DFT results

crystal; system; functional; remark; result
the reaction SiCl2* → SiCl* + Cl* on Rh(111) precovered with 7.9 CO per nm²; 1.01 nm² cell; harmonic transition-state theory on r2SCAN+rVV10//rev-vdW-DF2; "the same calculation in rev-vdW-DF2 missed its lab check on clean surfaces' barriers; the slab's lower magnetic state isn't used"; "decadic logarithm of the forward rate coefficient in s⁻¹ at 200 °C 8.2; decadic logarithm of the forward rate coefficient in s⁻¹ at 300 °C 9.0; decadic logarithm of the forward rate coefficient in s⁻¹ at 400 °C 9.5; base-10 logarithm of the per-site reverse rate constant in s⁻¹ at 300 °C and unit coverages 7.3"
reaction Al(EtCp)I2* → AlI2* + (EtCp)* on Al/Ir-terminated IrAl(110); -; harmonic transition-state theory on RPBE//rev-vdW-DF2; "the barrier may be too low, as DFT didn't follow the whole path; the barrier may be far too high, as the path may not begin at the reactant's lowest pose"; "decadic logarithm of the forward rate coefficient in s⁻¹ at 200 °C 0.9; decadic logarithm of the forward rate coefficient in s⁻¹ at 300 °C 3.0; decadic logarithm of the forward rate coefficient in s⁻¹ at 400 °C 4.5; base-10 logarithm of the per-site reverse rate constant in s⁻¹ at 300 °C and unit coverages 1.4; log10 of the fraction of gas-phase collisions with the surface that lead to reaction at 300 °C -3.5"
the reaction Al(C2H5)3F* → Al(C2H5)2F* + C2H5* on Al-terminated Al3Ta(110); -; harmonic transition-state theory on RPBE//rev-vdW-DF2; -; "decadic logarithm of the forward rate coefficient in s⁻¹ at 200 °C 7.6; decadic logarithm of the forward rate coefficient in s⁻¹ at 300 °C 8.6; decadic logarithm of the forward rate coefficient in s⁻¹ at 400 °C 9.3; base-10 logarithm of the per-site reverse rate constant in s⁻¹ at 300 °C and unit coverages 6.8"
Langmuir–Hinshelwood reaction of Ta(NH)Br4* with H* yielding Ta(NH)Br3* and HBr* on N-terminated epsilon-TaN(10-11); -; harmonic transition-state theory on rev-vdW-DF2; "this method missed its lab check on barriers; only an estimate, as no saddle converged"; "log10 of the forward rate constant in site⁻¹ s⁻¹ at 200 °C and unit coverages -4.6; log10 of the forward rate constant in site⁻¹ s⁻¹ at 300 °C and unit coverages -1.6; log10 of the forward rate constant in site⁻¹ s⁻¹ at 400 °C and unit coverages 0.5; base-10 logarithm of the per-site reverse rate constant in s⁻¹ at 300 °C and unit coverages 11.3"
reaction Ru(Me-amd)(CO)* → Ru(Me-amd)* + CO* on Al-terminated RuAl(100); Me-amd: N,N'-dimethylacetamidinate; harmonic transition-state theory on RPBE//rev-vdW-DF2; -; "decadic logarithm of the forward rate coefficient in s⁻¹ at 200 °C -7.8; decadic logarithm of the forward rate coefficient in s⁻¹ at 300 °C -3.9; decadic logarithm of the forward rate coefficient in s⁻¹ at 400 °C -1.1; base-10 logarithm of the per-site reverse rate constant in s⁻¹ at 300 °C and unit coverages 11.7"
the reaction Mo((CH3)3CN)2* → Mo((CH3)3CN)* + (CH3)3CN* on Mo(110); -; harmonic transition-state theory on rev-vdW-DF2; "this method missed its lab check on barriers; a ligand is bound by another atom than usual; the saddle is mainly another motion than the bond's breaking"; "decadic logarithm of the forward rate coefficient in s⁻¹ at 200 °C 8.0; decadic logarithm of the forward rate coefficient in s⁻¹ at 300 °C 8.9; decadic logarithm of the forward rate coefficient in s⁻¹ at 400 °C 9.6"
dissociation of adsorbed Co(CH3C(O)CHC(CH2)O) into adsorbed Co and adsorbed CH3C(O)CHC(CH2)O on Co/Si-terminated CoSi(100); -; harmonic transition-state theory on optB88-vdW//rev-vdW-DF2; "the same calculation in rev-vdW-DF2 missed its lab check on barriers; DFT didn't follow the whole path"; "decadic logarithm of the forward rate coefficient in s⁻¹ at 200 °C 0.7; decadic logarithm of the forward rate coefficient in s⁻¹ at 300 °C 2.9; decadic logarithm of the forward rate coefficient in s⁻¹ at 400 °C 4.5; base-10 logarithm of the per-site reverse rate constant in s⁻¹ at 300 °C and unit coverages 6.1"
CH3NCH2* → CH3NCH* + H* on the Al-terminated θ-CuAl2(001) surface; -; harmonic transition-state theory on RPBE//rev-vdW-DF2; -; "decadic logarithm of the forward rate coefficient in s⁻¹ at 200 °C 2.5; decadic logarithm of the forward rate coefficient in s⁻¹ at 300 °C 4.5; decadic logarithm of the forward rate coefficient in s⁻¹ at 400 °C 5.8; base-10 logarithm of the per-site reverse rate constant in s⁻¹ at 300 °C and unit coverages 8.2; log10 of the fraction of gas-phase collisions with the surface that lead to reaction at 300 °C -0.5"
CHNH2(ads) → CHNH(ads) + H(ads) on Si-terminated C54-phase TiSi2(111); -; harmonic transition-state theory on rev-vdW-DF2; this method missed its lab check on barriers; "decadic logarithm of the forward rate coefficient in s⁻¹ at 200 °C 3.6; decadic logarithm of the forward rate coefficient in s⁻¹ at 300 °C 5.2; decadic logarithm of the forward rate coefficient in s⁻¹ at 400 °C 6.3; base-10 logarithm of the per-site reverse rate constant in s⁻¹ at 300 °C and unit coverages 0.5"
*BCl3 → *BCl2 + *Cl over W(110); -; harmonic transition-state theory on r2SCAN+rVV10//rev-vdW-DF2; the same calculation in rev-vdW-DF2 missed its lab check on barriers; "decadic logarithm of the forward rate coefficient in s⁻¹ at 200 °C 12.0; decadic logarithm of the forward rate coefficient in s⁻¹ at 300 °C 12.2; decadic logarithm of the forward rate coefficient in s⁻¹ at 400 °C 12.3; base-10 logarithm of the per-site reverse rate constant in s⁻¹ at 300 °C and unit coverages 2.8; log10 of the fraction of gas-phase collisions with the surface that lead to reaction at 300 °C 0.0"
the reaction CCCC* → CCC* + C* on Si-terminated NiSi2(111); -; harmonic transition-state theory on RPBE//rev-vdW-DF2; "the surface itself rearranges; a much lower path may exist"; "decadic logarithm of the forward rate coefficient in s⁻¹ at 200 °C -8.8; decadic logarithm of the forward rate coefficient in s⁻¹ at 300 °C -4.8; decadic logarithm of the forward rate coefficient in s⁻¹ at 400 °C -2.1"
C2H4(ads) → CH2CH(ads) + H(ads) on Ir(111) at a CH3C precoverage of 3.9 nm⁻²; periodic surface cell of 1.03 square nanometres; harmonic transition-state theory on RPBE//rev-vdW-DF2; -; "decadic logarithm of the forward rate coefficient in s⁻¹ at 200 °C 7.7; decadic logarithm of the forward rate coefficient in s⁻¹ at 300 °C 8.6; decadic logarithm of the forward rate coefficient in s⁻¹ at 400 °C 9.2; base-10 logarithm of the per-site reverse rate constant in s⁻¹ at 300 °C and unit coverages 7.7"